* gaseous GeMe3(NH2), name: aminotrimethylgermane: ωB97M-V without VV10//ωB97X-D3(BJ) net dipole moment 1.02 D
* the gas-phase reaction SiMe3(NHEt) → SiMe3(NH2) + C2H4: CCSD(T)//PBE0-D3(BJ) (remark: not checked against measurements) ΔH‡_298K for a single step 287.0 kJ/mol
* free-standing α-Ga2O3(11-20) slab (corundum, R-3c) with 2 cation layers, indices defined for lattice constants 5.0, 5.0, 13.4 Å, nothing adsorbed: r2SCAN+rVV10 (remark: the same calculation in HSE06 missed its lab check; it may have no barrier to the lower form; only metastable; the k-mesh can miss a band edge) ionisation potential from the bulk valence band maximum averaged over the two faces 8.33 eV
* Cu(111) with adsorbed CH2CHO: rev-vdW-DF2 minimum adsorbate–surface C–Cu distance 2.21 angstrom, minimum adsorbate–surface O–Cu distance 2.10 angstrom, largest C-H bond length inside the adsorbate 1.10 angstrom, r(C–C) within the adsorbate 1.39 angstrom, d(C–O) in the adsorbate 1.32 angstrom
* beta-silicon nitride in P6_3/m, Si-vacancy pair (SiN–VN), charge -1, spin 1/2, on the N site with 3 Si at a mean 1.74 Å and the N site with 3 Si at a mean 1.74 Å, about C1 symmetry, nucleus: Si with 3 N at 1.74 to 1.78 Å and 1 Si at 2.21 Å, 4.73 Å from the atom with the most spin: PBEsol on HSE06 geometries (remark: this charge is never the stable one) local spin population from Voronoi analysis 0.100 electrons
* a-InGaO (In:Ga = 1:5), O atom (bonded to 3 Ga; 3.03 Å from the defect) at interstitial H (charge -1; as a hydroxyl; nearest metals Ga at 2.6 Å, Ga at 2.6 Å, Ga at 2.7 Å, Ga at 2.8 Å and Ga at 2.8 Å): LAK on r2SCAN geometries (remark: such values missed their lab check; a learned potential made the glass; metals trap two of the electrons, and in HSE06 such forms are almost never as stable as charge +1; includes a lasting rearrangement of the glass; the sign means little, as η is near 1) NQCC C_Q for ¹⁷O -4.85 MHz
* H-covered Si(001)-2×1, reaction Cl(g) + H* → HCl(g) (abstraction by a radical) at a surface Ge atom next to Si, 2.36 nm² cell: r2SCAN+rVV10 (remark: not checked against measurements) reaction energy with both reactants and products at infinite separation -1.39 eV, energy of the adsorbed products relative to the separated reactants, before desorption -1.60 eV, desorption energy E_des (gaseous product) 0.22 eV
* HfO2(-111) (monoclinic, hydroxylated, 2.3 terminal OH nm⁻² + 2.3 bridging OH nm⁻²), surface O atom (bonded to 3 Hf, and to Zr of the adsorbate; 1.3 Å below the adsorbate-free surface's top heavy atom) beside reacted Zr(NMe2)4 (split into C6H18N3Zr (on Hf and O) and C2H7N (with H from the slab, with no bond to the surface)), adsorbed at a surface density of 0.76 × 10¹⁴ per cm²: r2SCAN ΔSCF on r2SCAN+rVV10 geometries (remark: its lab check passed, but had no case like this; other products may be lower) O 1s XPS binding energy referred to the vacuum level of the surface before adsorption and calibrated to a single measured peak 535.08 eV, ΔEB(O 1s) relative to the substrate line -0.12 eV, initial-state part of BE(O 1s) − BE(substrate O 1s) -0.07 eV, final-state relaxation term in BE(O 1s) − BE(substrate O 1s) -0.05 eV
* Ru atom dissolved interstitially in amorphous WN, initially placed in the largest voids and relaxed, averaged over sites: DFT (r2SCAN) (remark: this method missed its lab check; a learned potential made the glass; single hops understate the barrier to diffusion) smallest single-jump activation barrier 1.58 eV, solution energy at the saddle point of the lowest-barrier hop, relative to bulk Ru 2.38 eV
* HN(CH3)2* → N(CH3)2* + H* on Ru(0001): non-spin-polarized r2SCAN+rVV10//rev-vdW-DF2 in VASP (remark: the same calculation in rev-vdW-DF2 missed its lab check; these minima needn't be the lowest) Ea,fwd (from the adjacent pre-TS minimum) 1.186 eV, activation energy for the back reaction from the local minimum just after the saddle point 0.888 eV
* methylated amorphous SiO2 as a model for SiOCH, with 2.8 Si–CH3 nm⁻² and 1.4 OH nm⁻², reaction O-[C4H12NSi]* + Ru(dmpd)2 → O-Ru(dmpd)* + [C4H12NSi]dmpd (Ru(dmpd)2 = bis(2,4-dimethylpentadienyl)ruthenium) at a full inhibitor layer of bis(dimethylamino)dimethylsilane (bound by SiMe2(NMe2)2 + H* → SiC4H12N* + C2H7N; 0.7 per nm²), in-plane cell area 1.45 nm², pressure of the gas 10 Pa: transition-state theory on rev-vdW-DF2//r2SCAN+rVV10 (remark: not checked against measurements; from a constrained structure, not a true saddle; one patch of a glass that a learned potential made; the final products' energy is unknown; the slab may have a lower form; with estimated vibrations) log10 of net reaction events per site per second at 150 °C, disregarding competing reactions -50.4, log10 of net reaction events per site per second at 250 °C, disregarding competing reactions -40.9, log10 of net reaction events per site per second at 350 °C, disregarding competing reactions -34.5
* gaseous BCl2(acac), name: (acetylacetonato)dichloroborane: ωB97M-V without VV10//ωB97X-D3(BJ) net dipole moment 7.58 D
* Ga dangling bond backed by two As atoms and one O atom near the Al2O3 interface with the cation-terminated (001) face of In0.5Ga0.5As, d = 0.4 Å into In0.5Ga0.5As, measured from interface 1 (Al2O3 on the upper, cation-terminated (001) face of In0.5Ga0.5As): hybrid DFT (HSE06) (remark: one site in one model; one charge is only metastable; this method failed its lab check on Si and SiC) vertical charge transition level above the In0.5Ga0.5As VBM (charge 0 → +1) 0.19 eV, lattice relaxation energy following the vertical 0 → +1 transition 0.65 eV, mass-weighted displacement ΔQ between charge states +1 and 0 4.9 amu^½ Å
* (112) slab of tetragonal WSi2 with one P atom substituted at the W site 5.1 Å below its Si-terminated surface: rev-vdW-DF2 (remark: this method missed its lab check on pure metals) reaction energy of P-for-W substitution by PH3 gas, with 3/2 H2(g) and solid W as by-products 3.54 eV
* third intermediate in the aqueous cleavage of the Si-O bond of SiF3-OSi(CH3)3 (a cluster model of a silylated oxide or low-k film) by F⁻, 3 further explicit waters, etchant at 1 mol/L, associative path; at this point: adduct: ωB97M-V/SMD//B3LYP-D4 Wiberg bond order (WBO) of the silicon–oxygen bond to the leaving group 0.36, q_IAO(central Si) 1.97 e, IAO-derived partial atomic charge on the O being displaced -0.82 e
* PtSi in Pnma, off-center O on Pt's site: r2SCAN + defect scattering theory (remark: not checked against measurements; the crystal distorts easily, so it may depend on the cell) average residual resistivity per at.% over crystal directions, dilute limit 35.3 μΩ cm per at.%